Computed values

Q: What does r²SCAN give for a (110)-oriented surface of MnP-type ZrTe in Pnma (film 6.7 angstroms in thickness) (remark: doubtful: the cells may differ in a second way, such as a distortion that only some of them made, so their differences needn't come from the stated change)?
A: The E_surf is 1.0 J/m2.

Q: What does HSE give for Sc6Se2S3 in C2/m?
A: The mean density of states in a window of roughly ±0.4 eV centred on EF is 0.402 states/eV per atom.

Task: estimate the r²SCAN result for Br substituting for S (site 2 of 3) in Y3CuSiS7 in P63 (1 in 14).
Answer: ΔE_sub 1.8 eV

Q: What does HSE12s give for a film with its surfaces parallel to the (10-10) planes of Co2Ni2Cu (about 8 Å thick, orientation given in the ordered crystal's axes, with iridium in place of the outermost nickel) (remark: doubtful)?
A: The electron work function is 4.4 eV.

Task: estimate the HSE result for a (101) film of Ti3RuZn2 (about 9 Å thick ({310} on the underlying cubic axes), with Zr for the outermost Ti) (remark: doubtful).
Answer: electron work function 3.6 eV

Task: estimate the HSE result for Ni3InSnS2 in R-3m.
Answer: mean density of states in a window of roughly ±0.4 eV centred on EF 0.276 states/eV per atom

Task: estimate the r²SCAN result for Se replacing Cl in a sheet of ZrBrCl (25% Se-doped).
Answer: net spin magnetization integrated over the cell 1 Bohr magnetons and maximum local spin moment 0.508 Bohr magnetons

Q: What does r2SCAN+SOC give for a (100)-oriented surface of CaRhBi in Pnma (film 7.3 angstroms in thickness) (remark: doubtful: it includes the strain energy of another functional's geometry)?
A: The E_surf is 0.8 J/m2.

Task: estimate the rSCAN result for a (100)-oriented surface of Tl2PdHgCl6 in C2/m (film 10.3 angstroms in thickness).
Answer: CBM depth below vacuum 4.4 eV

Task: estimate the r²SCAN result for Ta5Cr in Cmmm.
Answer: volume 17 Å^3/atom

Q: What does r²SCAN give for O replacing C (site 1 of 2) in TaNb2C3 in C2/m (substitution level 1/18)?
A: The mean density of states in a window of roughly ±0.4 eV centred on EF is 0.327 states/eV per atom.

Q: What does GGA-PBEsol give for a neutral vacant O site (site 3 of 3) in βII-Li2MnSiO4 (supercell size: 32 atoms)?
A: The net spin magnetization integrated over the cell is 20 Bohr magnetons and the maximum local spin moment is 4.094 Bohr magnetons.

Q: What does HISS give for a neutral vacant Ti site (next to 2 C and 1 N) in Ti8C3N2 in C2/m (supercell size: 26 atoms)?
A: The mean density of states in a window of roughly ±0.4 eV centred on EF is 0.336 states/eV per atom.

Task: estimate the r2SCAN+rVV10 result for Fe replacing Ir in Mo2Ir3Rh3 in P-6m2 (substitution level 1/9).
Answer: ΔE_sub 0.6 eV

Task: estimate the HSE result for a (010)-oriented surface of Cr2Ag2SbS6 in C2/m (film 10.7 angstroms in thickness).
Answer: maximum local spin moment 2.901 Bohr magnetons

Q: What does r²SCAN give for Pd replacing Cu in stannite Cu2CdSiTe4 in I-42m (substitution level 1/8)?
A: The lattice parameter a is 6.137 Å, the c is 11.96 Å, the ⟨dNN⟩ (dopant site, 4-fold coordination) is 2.627 Å and the ΔV/V (per-atom volumes) is 0.458 %.

Q: What does r²SCAN give for a (11-20)-oriented surface of Sr2CoCuP2 in P-6m2 (film 5.9 angstroms in thickness)?
A: The CBM depth below vacuum is 3.2 eV.

Task: estimate the GGA-PBEsol result for Ba5Ga5Sn in P-6m2.
Answer: mean density of states in a window of roughly ±0.4 eV centred on EF 0.434 states/eV per atom

Q: What does PET-MAD-S 1.6 (machine-learned potential) give for Fr2Cs2CuBr3 in Cmmm?
A: The compression modulus is 10 GPa.

Task: estimate the r²SCAN result for a (10-10)-oriented surface of Ti3MoAl2 in P-3m1 (film 11.6 angstroms in thickness).
Answer: average nearest-neighbor distance 2.671 Å, film thickness t from the outermost nuclear positions 10.23 Å and minimum atomic pair distance r_min 2.623 Å

Q: What does HSE give for a film with its surfaces parallel to the (10-10) planes of AlSiO3 (about 8 Å thick, orientation given in the ordered crystal's axes, with sulfur in place of the outermost oxygen)?
A: The CBM depth below vacuum is 2.3 eV.

Q: What does r2SCAN+SOC give for Si substituting for Sn in TiNi2Sn in Fm-3m (1 in 8)?
A: The ΔE_sub is -1.0 eV.

Q: What does GAM give for the (10-10) surface of TiMn2O6 in P-31m (16.5 Å film) (remark: not the ground state)?
A: The magnetic moment is 0.7 Bohr magnetons per atom.

Q: What does BLYP give for the (11-20) surface of Pt3Pd2Zn4 in P-3m1 (6.4 Å film) (remark: doubtful: it includes the strain energy of another functional's geometry)?
A: The E_surf is 0.9 J/m2.